First-principles data

Formula; Case; Functional; Remark; Result
polar orthorhombic (Pca21) Hf0.75Zr0.25O2 with Ti on 6.25% of the cation sites; stress-free, one quasi-random Hf23Zr7Ti2O64 cell, single domain, axis 1 the long one and 3 along the polarization as counted from fluorite; r2SCAN+rVV10; not checked against measurements; "piezoelectric tensor component e33 -1.64 C/m²; piezoelectric tensor component e31 -2.24 C/m²; piezoelectric tensor component e32 -1.85 C/m²; piezoelectric tensor component e15 -0.39 C/m²; piezoelectric tensor component e24 0.68 C/m²"
wurtzite GaN with Li on 8.33% of the cation sites and Ti on 16.7% of the cation sites; stress-free, one quasi-random Ga36Ti8Li4N48 cell, single domain; r2SCAN+rVV10; not checked against measurements; "piezoelectric tensor component e33 1.07 C/m²; piezoelectric tensor component e31 -0.34 C/m²; piezoelectric tensor component e15 -0.21 C/m²; e31,f -0.71 C/m²"